DFT results

Q: What does TPSS give for FeCoPtNi (Cm, #8)?
A: The density of states within about 0.4 eV of the Fermi level is 0.872 states/eV per atom, the spin polarisation near the Fermi level is -50.82 % and the largest spin moment on one atom is 2.751 μB.

Q: What does DFT-PBE give for Mo on the Hf site (site 2 of 3) in ordered Hf$_{0.5}$Ti$_{0.5}$N (P3m1, #156) (1 in 12)?
A: The lattice constant a is 3.121 Å, the lattice constant c is 15.12 Å, the mean distance from the doped site to its 6 nearest neighbours is 2.264 Å and the change in volume per atom is -0.539 %.

Task: estimate the DFT-PBE result for PbSi$_{3}$C$_{2}$Ge$_{2}$ (Pm, #6).
Answer: mean distance from Pb to its nearest neighbour 2.413 Å

Q: What does DFT-PBE give for a neutral Mo antisite on the Re site (site 2 of 2) in Re$_{3}$MoO$_{12}$ (P4/mmm, #123) (32-atom cell, from the pure elements) (remark: doubtful)?
A: The defect formation energy is -1.21 eV.

Task: estimate the DFT-PBEsol result for PtPdSi$_{2}$ (Pmn2$_{1}$, #31).
Answer: energy of formation -0.67 eV per atom

Q: What does SCAN give for a neutral N vacancy defect (site 1 of 8) in ordered Sn$_{0.5}$GeSi$_{1.5}$N$_{4}$ (Pm, #6) (28-atom cell)?
A: The net spin moment of the cell is 1 μB and the largest spin moment on one atom is 0.232 μB.

Task: estimate the MACE-MPA-0 (machine-learned potential) result for AuCuSn$_{2}$ (Imm2, #44).
Answer: bulk modulus 71 GPa

Task: estimate the DFT-PBEsol result for Ti$_{2}$CN (0 1 0) (Cmmm, #65) (4.2 Å film).
Answer: surface energy 1.81 J/m²

Task: estimate the LDA+U result for a sheet of chromium(III) oxychloride (Pmmn, #59) (2 layers).
Answer: electron affinity 5.31 eV

Q: What does DFT-PBEsol give for neutral interstitial N in Hf$_{5}$ZrN$_{6}$ (P2/m, #10) (24-atom cell)?
A: The density of states within about 0.4 eV of the Fermi level is 0.247 states/eV per atom.

Q: What does HSE06@PBE give for a neutral Se vacancy defect (site 2 of 2) in ordered In$_{0.75}$Ga$_{0.25}$Se$_{0.5}$S$_{0.5}$ (P3m1, #156) (32-atom cell)?
A: The computed widest gap near the Fermi level is 0.969 eV and the computed gap between filled and empty levels is 0.969 eV.

Task: estimate the SevenNet-l3i5 (machine-learned potential) result for IrCo$_{2}$ (Immm, #71).
Answer: lowest optical phonon at the zone centre (negative if imaginary) 120.7 cm⁻¹